DFT-PBEsol predicts that Ti₂V₂N (P4/mmm) has a density of states within about 0.4 eV of the Fermi level of 0.928 states/eV per atom, a shear modulus (Hill average) of 82.97 GPa, a Young's modulus (Hill average) of 219.2 GPa, a Poisson's ratio (Hill average) of 0.321, a longitudinal speed of sound in a polycrystal of 7.587 km/s and a transverse speed of sound in a polycrystal of 3.897 km/s.